Simulation summary

At the ωB97X-D3(BJ) level, the gas-phase silylation reaction MoF6 + Si2H6 → Mo(SiH3)F5 + SiH3F shows a r_Mo–Si (new bond in product 1) of 2.53 Å, a Mo–Si Mayer bond order in the first product (new bond) of 0.88, a Mo Hirshfeld charge (first product) of 0.95 e, a Si-F bond length in the second product (bond formed by the reaction) of 1.61 Å, a second-product Mayer bond order for the newly created Si–F bond of 1.06 and a Hirshfeld charge on Si in the second product of 0.43 e.
According to HSE06, an O vacancy near the interface of amorphous Al2O3 on bixbyite In2O3(001) (0.0 Å into the bixbyite In2O3 from interface 1, at a site bonded to 1 Al + 2 In, Fermi level at the VBM of bixbyite In2O3, against O2 molecules) (remark: one site in one model; not converged with the cell's size; not checked against measurements) has a ΔH_f (q = +2) of -0.35 eV and a ΔH_f (q = 0) of 4.24 eV.
According to ωB97M-V//PBE0-D3(BJ), the gas-phase reaction ZrCl4 + NH3 → ZrCl3(NH2) + HCl (remark: not checked against measurements; the saddle lies below the separated products; the barrier from the reactants' complex may be much higher) has an enthalpy of activation, ΔH‡, at T = 298 K for a single step, with separated reactants as the zero of enthalpy of 70.8 kJ mol⁻¹, a Δ‡G (one step, 298 K, 1 bar, from separated reactants) of 109 kJ mol⁻¹, a Δ‡G (one step, 500 K, 1 bar, from separated reactants) of 136 kJ mol⁻¹ and a Δ‡G (one step, 700 K, 1 bar, from separated reactants) of 163 kJ mol⁻¹.
At the ωB97M-V//ωB97X-D3(BJ) level, the gas-phase unimolecular decomposition of the SbCl2Br cation to SbCl2 + Br⁺ (remark: not checked against measurements) shows an energy change on dissociation at 0 K of 4.32 eV.
At the PBE0-D3(BJ)//ωB97X-D3(BJ) level, the gas-phase dissociation VOF → VF + O (remark: not checked against measurements) shows a BDE(0 K) of 6.14 eV.
According to HSE06 ΔSCF on r²SCAN geometries, an As antisite on the Ga site neighboring a H interstitial defect in ZB gallium arsenide (charge -1, atom: Ga with 4 As at 2.41 to 2.48 Å, 4.5 Å from the defect) (remark: such values missed their lab check, which had only other elements; one k-point can split like atoms by about 0.3 eV) has a Ga 2p core-electron binding energy shift (ΔCEBE) relative to the pristine lattice of -0.37 eV.
According to r²SCAN+rVV10, polar orthorhombic (Pca21) ZrO2 with Gd on 3.12% of the cation sites, Sc on 3.12% of the cation sites and compensating vacancies on 1.56% of the O sites (stress-free, one quasi-random Zr30GdScO63 cell) has an effective coordination number around Gd of 6.8, an average bond length of Gd of 2.295 Å, an effective coordination number around Zr of 6.7, an average bond length of Zr of 2.144 Å, an effective coordination number around Sc of 5.8 and an average bond length of Sc of 2.118 Å.
At the RPBE on rescaled r²SCAN geometries level, a free-standing 0.67 nm thick (110) film of Rh (space group Fm-3m) (5 atomic layers, with 9.8 H atoms/nm² adsorbed in an ordered layer on the top face, 300 K, current along [1-10]) (remark: not checked against measurements; functionals differ widely on its moments) shows a ballistic electrical conductance per unit width with a rigid -0.2 eV shift of the Fermi level of 12.8 G₀/nm, a ballistic electrical conductance per unit width with a rigid -0.1 eV shift of the Fermi level of 12.6 G₀/nm, a ballistic electrical conductance per unit width with a rigid +0.1 eV shift of the Fermi level of 14.1 G₀/nm and a ballistic electrical conductance per unit width with a rigid +0.2 eV shift of the Fermi level of 14.7 G₀/nm.
At the r2SCAN level, an interstitial Sn atom in fluorinated silicate glass (SiOF) containing 7% F (net charge +1, mean of the cells) (remark: not checked against measurements; the glass is a bond-switching model; a lower path may be missing) shows an effective migration barrier over 10 Å, measured from the lowest site of 1.04 eV.
According to RPBE//rev-vdW-DF2, the loss of one H atom from adsorbed H2O to the Mo(321) surface, leaving OH* and H* has a forward activation barrier from the adsorbed reactant of 0.54 eV and an apparent activation barrier, referenced to the gas-phase reactant of 0.07 eV.
At the r2SCAN level, near-interfacial V_O in model 2 of an amorphous SiO2/InGaZnO4 bilayer, both layers amorphous (2.1 Å into the amorphous InGaZnO4 from interface 2, total charge +1, reaction: H in the O vacancy → the vacancy + H on a nearby anion) (remark: one path at one site in one model; an end point may not be fully relaxed; may include a change elsewhere in the stack; the reactants have a lower arrangement; the end differs between HSE06 and r2SCAN; only H's modes are counted; not checked against measurements) shows a ZPE(TS) − ZPE(initial state), H isotope of -0.060 eV, a zero-point energy correction to the forward activation energy, with deuterium of -0.043 eV, a ΔZPE of the reverse barrier with hydrogen of -0.192 eV, a zero-point shift of the backward barrier, ²H of -0.136 eV, a reaction ZPE change, products minus reactants, with ¹H of 0.132 eV and a ZPE correction to the reaction energy (D) of 0.093 eV.
According to r2SCAN, polar o-Hf0.25Zr0.75O2 with 3.12% of the cations replaced by Sr and 1.56% of the O sites left vacant as compensation (zero stress, one Zr24Hf7SrO63 special quasirandom structure (SQS)) (remark: not checked against measurements) has an average high-frequency dielectric constant ε_∞ of 4.90.